Simulation summary

HF-aided attack of water that breaks the Ge–Ge bond of the Ge cluster model Ge(GeH3)(OH)2-GeH3 in the aqueous phase, direct reaction in 1 M etchant without forming an adduct, 3 extra explicit solvent waters | PBE0-D3(BJ)/SMD//B3LYP-D4 (remark: this method missed its lab check) | relative Gibbs energy of the pre-reactive complex (25 °C, separated reactants as zero): 13.0 kJ mol⁻¹ | Gibbs energy of the first transition state relative to the separated reactants (Ge-O forms, Ge-Ge breaks and 3 H transfers, 25 °C): 138.7 kJ/mol | relative Gibbs energy ΔG of the intermediate (bond cleaved, incoming group bound to the central atom, 25 °C, separated reactants as zero): 131.8 kJ mol⁻¹ | G_rel of the 2nd TS (2 H transfers, T = 25 °C, zero at isolated reactants): 139.3 kJ mol⁻¹ | relative Gibbs energy of the post-reaction complex (25 °C, separated reactants as zero): 17.6 kJ mol⁻¹
HfO2:(Sc,Nb) in the polar Pca2₁ phase, on 6.25% and 6.25% of cation sites respectively, unstressed, disorder represented by a single Hf28Sc2Nb2O64 quasirandom cell | r²SCAN+rVV10 | effective coordination number of O: 3.4 | average length of bonds to O: 2.123 Å